Q: What does r2SCAN on HSE06 geometries give for a complex of an aluminum substitutional on zirconium and a tantalum substitutional on zirconium (AlZr–TaZr) in monoclinic ZrO$_{2}$ (P2$_{1}$/c, no. 14) (charge -1, spin 1/2, about C1 symmetry, nucleus: O with 1 Ta at 2.02 Å and 2 Zr at 2.08 to 2.11 Å, 2.02 Å from the atom with the most spin)?
A: The quadrupole coupling eQVzz/h of ¹⁷O is 2.40 MHz and the net spin on the atom (in its Voronoi cell) is 0.044 electrons.

Task: estimate the r2SCAN on HSE06 geometries result for a complex of a fluorine substitutional on oxygen and an oxygen vacancy (FO–VO) in tetragonal HfSiO$_{4}$ (I4$_{1}$/amd, no. 141) (charge 0, spin 1/2, about Cs symmetry, nucleus: O with 1 Si at 1.69 Å and 2 Hf at 2.11 to 2.25 Å, 1.69 Å from the atom with the most spin, mean of 2 alike) (remark: this charge is never the stable one).
Answer: quadrupole coupling eQVzz/h of ¹⁷O -3.19 MHz and net spin on the atom (in its Voronoi cell) 0.024 electrons

Task: estimate the r2SCAN on HSE06 geometries result for a complex of a lanthanum substitutional on hafnium and a sulfur substitutional on oxygen (LaHf–SO) in monoclinic HfO$_{2}$ (charge 0, spin 1/2, on the O site with 3 Hf at a mean 2.08 Å, about C1 symmetry, nucleus: O with 3 Hf at 2.10 to 2.15 Å, 2.55 Å from the atom with the most spin) (remark: this charge is never the stable one; the sign means little, as η is near 1).
Answer: quadrupole coupling eQVzz/h of ¹⁷O 1.31 MHz

Q: What does r2SCAN on HSE06 geometries give for an yttrium substitutional on zirconium (YZr) in HfZrO$_{4}$ (Pc, no. 7) (polar orthorhombic phase, Hf and Zr in alternate (001) planes, charge 0, spin 1/2, about C1 symmetry, nucleus: O with 2 Hf at 2.11 to 2.16 Å, 1 Y at 2.38 Å and 1 O at 2.39 Å, with the most spin) (remark: a lower, rearranged state exists)?
A: The quadrupole coupling eQVzz/h of ¹⁷O is -9.26 MHz and the net spin on the atom (in its Voronoi cell) is 0.565 electrons.

Task: estimate the r2SCAN on HSE06 geometries result for a complex of a nitrogen substitutional on oxygen and an aluminum vacancy (NO–VAl) in theta-Al$_{2}$O$_{3}$ (charge +3, spin 1/2, on the Al site with 4 O at a mean 1.77 Å and the O site with 3 Al at a mean 1.83 Å, about Cs symmetry, nucleus: O with 1 N at 1.34 Å and 3 Al at 2.15 to 2.17 Å, 1.34 Å from the atom with the most spin).
Answer: quadrupole coupling eQVzz/h of ¹⁷O -14.7 MHz and net spin on the atom (in its Voronoi cell) 0.130 electrons

Q: What does DD-PBE0 on HSE06 geometries give for a complex of an aluminum substitutional on germanium and an oxygen vacancy (AlGe–VO) in alpha-quartz GeO$_{2}$ (P3$_{1}$21, no. 152) (charge 0, spin 1/2, about C1 symmetry, nucleus: O with 2 Ge at 1.74 to 1.78 Å, 1.78 Å from the atom with the most spin) (remark: the sign means little, as η is near 1)?
A: The quadrupole coupling eQVzz/h of ¹⁷O is -6.75 MHz.

Task: estimate the r2SCAN on HSE06 geometries result for a complex of a lithium substitutional on gallium and a tin substitutional on gallium (LiGa–SnGa) in beta-Ga$_{2}$O$_{3}$ (charge 0, spin 1/2, on the Ga site with 6 O at a mean 2.00 Å and the Ga site with 6 O at a mean 2.00 Å, about C1 symmetry, nucleus: O with 2 Ga at 1.80 Å and 1 Li at 1.97 Å, 2.91 Å from the atom with the most spin).
Answer: quadrupole coupling eQVzz/h of ¹⁷O 4.96 MHz and net spin on the atom (in its Voronoi cell) 0.076 electrons

Q: What does r2SCAN on HSE06 geometries give for Hf on Si's site next to S on O's site in alpha-quartz SiO2 (P3221) (charge +1, spin 1/2, about C1 symmetry, nucleus: O with 2 Si at 1.60 to 1.62 Å, 3.05 Å from the atom with the most spin, the lower in isotropic coupling's size of 2 such)?
A: The quadrupole coupling eQVzz/h of ¹⁷O is -5.03 MHz and the net spin on the atom (in its Voronoi cell) is 0.028 electrons.